First-principles data

crystal, symmetry, method, remark, maximum zone-center phonon frequency (no LO-TO splitting) [cm^-1]
GeF2, P2_12_12_1, r2SCAN, without LO-TO splitting, 537